DFT results

CsBaAs (space group P4/nmm) by SCAN -> theoretical energy gap 1.19 eV
HgIn2SeTe3 (space group P1) by PBEsol -> theoretical energy gap 0.45 eV